Computed values

DFT (PBE) predicts that orthorhombic Al3 Hf1 Ni3 Zr2(010) (Amm2) (11.9 Å film) has a density of states within about 0.2 eV of the Fermi level of 0.695 states/eV per atom. DFT (PBE) gives orthorhombic Ir1 Ni1 Si2(100) (Pmn2₁) (3.5 Å film) a density of states within about 0.2 eV of the Fermi level of 0.722 states/eV per atom.